Compound	Space group	System	Theory	Result
Sr$_2$SnI$_6$	C2/m	(001) biaxial strain, ε$_∥$ = +3%, ε$_⊥$ = 0	HSE06+D3(BJ)	theoretical smallest direct gap 3.133 eV; energy relative to the unstrained cell 7.801 meV/atom; mean in-plane stress, positive in tension 0.905 GPa
Ag$_2$GaBO$_4$	I$\bar{4}$	(001) in-plane biaxial strain of +1.5%	DFT-HSE06	theoretical smallest direct gap 2.422 eV; energy relative to the unstrained cell 1.899 meV/atom; mean in-plane stress, positive in tension 1.751 GPa
Cs3RbBr4	Cmmm	-	MS1	theoretical smallest direct gap 4.994 eV
ordered Cs$_{0.5}$K$_{0.5}$AsO$_2$	C2	in the CsKSb$_2$O$_4$ lattice	r²SCANh	theoretical smallest direct gap 3.575 eV
RbRhTe2	P-3m1	on the lattice of KRhTe2	GW (G0W0@r²SCAN)	theoretical smallest direct gap 1.489 eV
ordered Ga$_{0.8}$Al$_{0.2}$As$_{0.6}$Sb$_{0.4}$	R3m	(10$\bar{1}$0) in-plane biaxial strain of -2.4%	DFT-HSE06	theoretical smallest direct gap 0.383 eV; energy relative to the unstrained cell 13.19 meV/atom; mean in-plane stress, positive in tension -3.561 GPa
SrBi$_2$O$_4$	R$\bar{3}$m	-	DD-r²SCANH	theoretical smallest direct gap 4.324 eV
TeSe$_3$O$_{12}$	P2	-	RS-DDH+SOC	theoretical smallest direct gap 3.372 eV